La-W co-doped m-Hf0.5Zr0.5O2 (P21/c), 12.5 cat% La and 6.25 cat% W, fully relaxed, single Hf13Zr13La4W2O64 SQS by r²SCAN+rVV10 (remark: not checked against measurements; the monoclinic phase is strongly distorted) → energy referenced to the polar Pca21 structure -27.6 meV per formula unit